Within rev-vdW-DF2, solid C3H6NSb (SMILES [CH3][Sb]([CH3])[C]#N) (molecular crystal, space group C2/c, 4 formula units per primitive cell) is found to have a dens. of 2.245 g/cm^3, a unique-axis cell parameter of 6.087 Å and a Γ-point frequency of the lowest optical branch of 21 cm-1.
tetragonal (P42/nmc) HfO2 with Al on 12.5% of the cation sites and W on 6.25% of the cation sites (stress-free, one quasi-random Hf26Al4W2O64 cell) was studied in r2SCAN+rVV10 (remark: the tetragonal cell is distorted, and is tetragonal only on average), where its crystallographic density equals 9.755 g/cm^3 and its effective IR-active phonon frequency equals 251 cm-1.
Within rev-vdW-DF2, solid Al(C9H15O2)3 (C9H15O2 has SMILES CCCCC(C(C)=O)=C(C)[O-]) (molecular crystal, space group P-1, 2 formula units per primitive cell, hypothetical packing copied from the Co analogue) is found to have a dens. of 1.228 g/cm^3.
Within PBEsol, site-exchange disorder in Zr4Al3 (P6/mmm) (long-range order parameter 0.75, where 1 is ordered and 0 random) is found to have a volumetric mass density of 5.43 g/cm^3 and a volume change relative to the perfect crystal with the same number of lattice sites (uncertainty at least 0.5 percentage points) of 1.1 %.
solid Cr(C12H20N)2 (C12H20N has SMILES CC(C)(C)c1ccc(C(C)(C)C)[n-]1) (molecular crystal, space group P-421c, 4 formula units per primitive cell) was studied in rev-vdW-DF2, where its dens. equals 1.197 g/cm^3, its lattice constant a equals 8.605 Å and its lattice constant c equals 30.614 Å.
Within PBEsol, platinum atoms randomly occupying aluminum lattice sites in platinum dialuminide (Fm-3m) (5.8 per 100 lattice sites, or 9% of the Al sites) is found to have a volumetric mass density of 9.01 g/cm^3 and a volume change relative to the perfect crystal with the same number of lattice sites (uncertainty at least 0.5 percentage points) of 0.1 %.
Antimony atoms randomly occupying silicon lattice sites in titanium disilicide (Fddd) (11.9 per 100 lattice sites, or 18% of the Si sites) was studied in PBEsol, where its volumetric mass density equals 5.08 g/cm^3 and its volume change relative to the perfect crystal with the same number of lattice sites (uncertainty at least 0.5 percentage points) equals 8.7 %.
solid In2(C8H5F3NO)2(OtBu)4 (C8H5F3NO has SMILES [O-]C(=Cc1ccccn1)C(F)(F)F) (molecular crystal, space group P21/c, 4 formula units per primitive cell, hypothetical packing copied from the Al analogue) was studied in rev-vdW-DF2, where its dens. equals 1.578 g/cm^3 and its unique-axis cell parameter equals 20.905 Å.
solid Lu(C5Me5)2(allyl) (molecular crystal, space group I-4, 4 formula units per primitive cell) was studied in rev-vdW-DF2, where its dens. equals 1.556 g/cm^3, its lattice constant a equals 22.276 Å and its lattice constant c equals 8.371 Å.
solid W(C9H14Si)2 (C9H14Si has SMILES C[Si](C)(C)c1ccccc1) (molecular crystal, space group P212121, 4 formula units per primitive cell, hypothetical packing copied from the Cr analogue) was studied in rev-vdW-DF2, where its dens. equals 1.747 g/cm^3, its minimum lattice parameter, min(a, b, c) equals 6.335 Å, its intermediate lattice parameter equals 16.891 Å and its largest lattice constant equals 17.215 Å.
Within rev-vdW-DF2, solid Gd(C13H28N3)(C5H5)2 (C13H28N3 has SMILES CC(C)N=C([N-]C(C)C)N(C(C)C)C(C)C) (molecular crystal, space group P21/c, 4 formula units per primitive cell, hypothetical packing copied from the Y analogue) is found to have a dens. of 1.504 g/cm^3 and a unique-axis cell parameter of 29.722 Å.
Within rev-vdW-DF2, solid Dy(C9H19O4Si2)3(py) (C9H19O4Si2 has SMILES C[Si](C)(C)OC(=O)C=C([O-])O[Si](C)(C)C) (molecular crystal, space group C2/c, 4 formula units per primitive cell) (remark: the crystal wasn't fully relaxed) is found to have a dens. of 1.355 g/cm^3 and a unique-axis cell parameter of 21.325 Å.
Within PBEsol, manganese atoms randomly occupying ruthenium lattice sites in ruthenium metal (P63/mmc) (3.1 per 100 lattice sites, begun with parallel moments) is found to have a volumetric mass density of 12.6 g/cm^3 and a volume change relative to the perfect crystal with the same number of lattice sites (uncertainty at least 0.5 percentage points) of -0.7 %.
Ruthenium atoms randomly occupying aluminum lattice sites in Ru2Al3 (I4/mmm) (3.0 per 100 lattice sites, or 5% of the Al sites, begun with parallel moments) was studied in PBEsol (remark: relaxed without spin), where its volumetric mass density equals 7.24 g/cm^3 and its volume change relative to the perfect crystal with the same number of lattice sites (uncertainty at least 0.5 percentage points) equals 0.1 %.
Within rev-vdW-DF2, solid Mn(C17H23)2 (C17H23 has SMILES CC(C)(C)c1c[c-](C(C)(C)C)c2ccccc12) (molecular crystal, space group P21/c, 4 formula units per primitive cell) is found to have a dens. of 1.213 g/cm^3 and a unique-axis cell parameter of 9.681 Å.
Within PBEsol, tungsten atoms randomly occupying tantalum lattice sites in tantalum metal (Im-3m) (6.0 per 100 lattice sites) is found to have a volumetric mass density of 17.3 g/cm^3 and a volume change relative to the perfect crystal with the same number of lattice sites (uncertainty at least 0.5 percentage points) of -0.9 %.